## tetragonal Ag2O4Zn (I4_1/amd, tetragonal), neutral Cu in an interstitial position (Cu_{i}), 28-atom cell
DFT (PBEsol) results
remark: doubtful: the moment doesn't fit the electron count, so bands are partly filled on this k-mesh
net spin moment of the cell: 0.692 μB
largest spin moment on one atom: 0.225 μB

## trigonal Co2NiSi6 (P-3m1, trigonal), Ge atom occupying a Si lattice site (GeSi) (next to 3 Co, 1 Ni and 6 Si), 16.7% Ge
DFT-LDA results
lattice constant a: 3.767 Å
lattice constant c: 9.300 Å
mean distance from the doped site to its 10 nearest neighbours: 2.548 Å
change in volume per atom: 2.388 %

## orthorhombic Si4TiV (F222, orthorhombic)
AM05 results
density of states within about 0.2 eV of the Fermi level: 0.328 states/eV per atom

## trigonal Bi2Se (P-3m1, trigonal)
DFT (PBEsol) results
calculated band gap: 0.00 eV